Computed values

## Lu(0001)/Ag(111) interface
r2SCAN+rVV10 results
work of separation: 2.74 J/m²
shortest distance across: 2.75 Å
contact potential: -0.832 eV

## In4Sn3O12(01-1)/cubic HfO2(111) interface
r2SCAN+rVV10 results
work of separation: 2.34 J/m²
shortest distance across: 2.04 Å
interface dipole: -0.196 eV

## C2/c Pd5B2(201) on Fm-3m Cu(111)
r2SCAN+rVV10 results
work of separation: 3.17 J/m²
shortest distance across: 2.21 Å
contact potential: -0.0425 eV

## Ga2AsP(100) [zincblende (110)]/YNiBi(110) interface
r2SCAN+rVV10 results
work of separation: 1.44 J/m²
shortest distance across: 2.27 Å
interface dipole: 1.02 eV

## Sr3BiN(110)/Cu2O(110) interface
r2SCAN+rVV10 results
work of separation: 2.11 J/m²
shortest distance across: 1.80 Å
interface dipole: -1.75 eV

## Ta2C(01−11) covered by Cu3Au(111)
r2SCAN+rVV10 results
work of separation: 3.14 J/m²
work of adhesion (at most twice the metal's surface energy): 3.14 J/m²
contact angle: 22.0 degrees
spacing: 2.03 Å

## Ge2As2Te5(0001)/SrO(100) interface
r2SCAN+rVV10 results
work of separation: 0.387 J/m²
shortest distance across: 3.46 Å
interface dipole: 0.764 eV

## Ga2Se3(010)/BaF2(110) interface
r2SCAN+rVV10 results
work of separation: 0.498 J/m²
shortest distance across: 1.82 Å
interface dipole: 1.40 eV

## Ag(001) on LiYF4(112) (scheelite structure)
r2SCAN+rVV10 results
remark: this method failed a lab check: a work of adhesion's change between two substrates
work of separation: 0.410 J/m²
work of adhesion (at most twice the metal's surface energy): 0.412 J/m²
contact angle: 133 degrees

## Fm-3m Cu(111) on Pnma SrCaGe(100)
r2SCAN+rVV10 results
remark: this method failed a lab check: work of separation
work of separation: 1.18 J/m²

## Hf3AlN(021)/TiN(100) interface
r2SCAN+rVV10 results
work of separation: 2.81 J/m²
shortest distance across: 2.05 Å
contact potential: 1.45 eV

## Cu3Au(111)/SrSn(010) interface
r2SCAN+rVV10 results
work of separation: 1.53 J/m²
shortest distance across: 2.74 Å
contact potential: 3.01 eV

## Ag(111)/Rb2Se3(110) interface
r2SCAN+rVV10 results
remark: this method failed a lab check: work of separation
work of separation: 0.562 J/m²

## GaAs(100)/orthorhombic BaTiO3(100) interface, lattice match 2
r2SCAN+rVV10 results
work of separation: 1.32 J/m²
shortest distance across: 1.87 Å
interface dipole: 0.155 eV

## Nb5Se4(100)/Cu(110) interface, lattice match 3
r2SCAN+rVV10 results
work of separation: 0.919 J/m²
shortest distance across: 2.25 Å
contact potential: -0.467 eV

## BaAgP(10-10)/SrCaSi(101) interface
r2SCAN+rVV10 results
work of separation: 1.11 J/m²
shortest distance across: 2.33 Å
interface dipole: 0.727 eV

## MgAl2O4(111)/Ba3As2O8(0001) interface
r2SCAN+rVV10 results
work of separation: 2.22 J/m²
shortest distance across: 1.88 Å
interface dipole: 0.921 eV

## Al(111)/FeAl6(111) interface, lattice match 2
r2SCAN+rVV10 results
work of separation: 1.80 J/m²
shortest distance across: 2.43 Å
contact potential: -0.323 eV

## MoSi2(110)/WSi2(110) interface, lattice match 2
r2SCAN+rVV10 results
work of separation: 5.33 J/m²
shortest distance across: 2.60 Å
contact potential: -0.165 eV

## Ta2GaC(0001)/Pt2Ge3(100) interface
r2SCAN+rVV10 results
work of separation: 4.22 J/m²
shortest distance across: 2.63 Å
contact potential: 0.531 eV

## BaCO3(101)/triclinic HfZrO4(001) [baddeleyite (001)] interface
r2SCAN+rVV10 results
work of separation: 1.00 J/m²
shortest distance across: 2.25 Å
interface dipole: -2.27 eV

## I4mm BaSrTi2O6(100) [perovskite (110)] on F-43m AlP(110)
r2SCAN+rVV10 results
work of separation: 1.59 J/m²
shortest distance across: 1.82 Å
interface dipole: -2.25 eV

## Sn(110)/TaRuSb(110) interface
r2SCAN+rVV10 results
remark: this method failed a lab check: work of separation
work of separation: 2.17 J/m²

## W2C(010)/Ta2O5(110) interface
r2SCAN+rVV10 results
remark: this method failed a lab check: work of separation
work of separation: 2.08 J/m²

## P-3m1 Ag2BaS2(0001) on F-43m InP(111)B
r2SCAN+rVV10 results
work of separation: 1.47 J/m²
shortest distance across: 2.45 Å
interface dipole: -0.727 eV

## Ni3Se2(10-11)/SiC(110) (F-43m) interface
r2SCAN+rVV10 results
remark: this method failed a lab check: work of separation
work of separation: 1.73 J/m²

## CuAl(001)/NiO(100) interface
r2SCAN+rVV10 results
remark: this method failed a lab check: work of separation
work of separation: 2.47 J/m²

## Pm-3m ScAl3(100) on P42/mnm MgH2(100)
r2SCAN+rVV10 results
remark: this method failed a lab check: work of separation
work of separation: 0.988 J/m²

## P4/nmm SnO(001) on I-42d CuAlSe2(110)
r2SCAN+rVV10 results
work of separation: 0.429 J/m²
shortest distance across: 2.57 Å
interface dipole: -1.00 eV

## P63/mmc V2GaC(0001) on P63/mmc Ru(10-11)
r2SCAN+rVV10 results
work of separation: 6.24 J/m²
shortest distance across: 2.34 Å
contact potential: -0.218 eV

## P-3m1 CaMg2As2(10-11) on F-43m ZnTe(110)
r2SCAN+rVV10 results
work of separation: 0.332 J/m²
shortest distance across: 2.55 Å
interface dipole: -0.914 eV

## CdTe(100)/trigonal La2O3(0001) interface
r2SCAN+rVV10 results
work of separation: 0.497 J/m²
shortest distance across: 2.24 Å
interface dipole: 0.841 eV